First-principles data

Task: estimate the RPA@PBEsol result for CrRu3 (Pm-3m) (remark: doubtful: it includes the strain energy of another functional's geometry).
Answer: heat of formation 0.1 eV/atom

Task: estimate the PET-OMat-S (machine-learned potential) result for Mg2Hg2ZnS5 (R3m).
Answer: C44 17.61 GPa, ν (Hill average) 0.339, vL (polycrystal) 4.160 km s⁻¹, vt (polycrystal) 2.055 km s⁻¹ and θD from the mean sound velocity 238.2 K

Task: estimate the PET-OMAD-S (machine-learned potential) result for ordered InP0.6As0.4 (I-4m2).
Answer: C44 38.60 GPa, ν (Hill average) 0.295, Vickers hardness HV from an empirical formula 4.328 GPa, vL (polycrystal) 4.392 km s⁻¹, vt (polycrystal) 2.366 km s⁻¹ and θD from the mean sound velocity 263.8 K

Q: What does r²SCAN give for Al3BP3N (Pmm2)?
A: The harmonic mean of the directional hole effective masses is 0.541 m₀.

Q: What does EAM (force field) give for TaTiW (Imma)?
A: The arithmetic mean of the Voigt and Reuss shear moduli is 73.29 GPa, the polycrystalline Young's modulus (Hill) is 194.2 GPa, the ν (Hill average) is 0.325, the vL (polycrystal) is 4.735 km s⁻¹, the vt (polycrystal) is 2.410 km s⁻¹ and the θD from the mean sound velocity is 306.2 K.

Task: estimate the GGA-PBEsol result for YNbO4 (F-43m).
Answer: frequency of the lowest Γ-point optical mode (negative values denote imaginary frequencies) 54.37 cm^-1, average electronic part of the relative permittivity 2.346, isotropically averaged refractive index n(λ → ∞) 1.532 and birefringence (ne − no) 0.000

Task: estimate the r²SCAN result for WRh2Al (I4/mmm) (lattice fixed to that of TaRh2Al).
Answer: N(E) within ~0.2 eV of EF 0.924 states/eV per atom, average vF 2.863 10⁵ m/s, unscreened plasma energy averaged over polarisation directions 4.473 eV, ωp (basal plane) 4.689 eV, Drude ħω_p (c-axis component) 4.005 eV and direction-averaged resistivity scaling figure of merit (ρ0λ) 8.610 10⁻¹⁶ Ω m²

Task: estimate the v2-sregTM result for Mo2ZrS3Te3 (P3m1) (lattice fixed to that of Hf2ZrS3Te3).
Answer: magnetization M 0.2 μB/atom

Task: estimate the LDA result for BeSnPAs (I212121).
Answer: V/N 20 Å³/atom

Task: estimate the DD-RSH-CAM result for MgHgS2 (R-3m) (+1% biaxial strain in the (0001) plane).
Answer: computed band gap Eg 3.1 eV

Task: estimate the N12 result for YCuOSe (P4/nmm) (P = 2.5 GPa).
Answer: frequency of the lowest Γ-point optical mode (negative values denote imaginary frequencies) 73.72 cm^-1, average electronic part of the relative permittivity 7.901 and isotropically averaged refractive index n(λ → ∞) 2.811

Task: estimate the r²SCAN result for Rb2Li2CaZnSe4 (C222) (under +3.38% shear between [010] and [001]).
Answer: computed minimum direct band gap 2.908 eV

Task: estimate the N12 result for KCuO (Cmcm).
Answer: computed minimum direct band gap 1.399 eV

Task: estimate the HSE06+D3(BJ) result for NbBSe (R-3m).
Answer: C33 135.1 GPa, C44 45.33 GPa and ν (Hill average) 0.191

Task: estimate the PET-MAD-S 1.6 (machine-learned potential) result for Pd7In (I4/mmm) (under uniaxial strain of +3% in the [100] direction, other dimensions fixed).
Answer: strain energy 8.023 meV/atom and applied uniaxial stress (σ > 0 for tension) 5.430 GPa

Task: estimate the HSE result for CaBe2P2 (P-3m1).
Answer: computed band gap Eg 1.4 eV